KAlO2 (P-3m1)
functional: MGGAC
computed direct band gap: 5.854 eV

trigonal BeZn2Te3 (P3m1, trigonal)
functional: HSE06
computed direct band gap: 2.736 eV

tetragonal BeHg2MgTe4 (I-4, tetragonal)
functional: PBEsol
computed direct band gap: 0.841 eV

monoclinic CdZn2Te3 (Cc, monoclinic), +0.75% isotropic strain within the (001) plane
functional: HSE06
computed direct band gap: 1.859 eV

rhombohedral CdS (R3m, rhombohedral), +0.75% isotropic strain within the (0001) plane
functional: DD-RSH-CAM
computed direct band gap: 2.638 eV
experiment: unstrained CdS (P63mc): band gap 2.4 eV (bulk)

tetragonal AlB3N4 (P-4m2, tetragonal), uniaxially strained by +3% along [110], zero transverse strain
functional: vdW-DF3-opt1
computed direct band gap: 3.300 eV

MgTlO6I (P312)
functional: PBEsol
computed direct band gap: 0.648 eV

Ba2HFI2 (P-4m2), +1.6% uniaxial strain along [110], other dimensions held
functional: HSE06
computed direct band gap: 4.493 eV